Calculated properties

Cu diffusion along the (11-22)[1-100] symmetric tilt grain boundary in hcp Ru by RPBE (remark: the same calculation in r2SCAN missed its lab check) => energy of the substitutional Cu above the most stable state of Cu there 0.00 eV, energy of the pair of substitutional Cu and a vacancy on Ru sites above the most stable state of Cu there 1.99 eV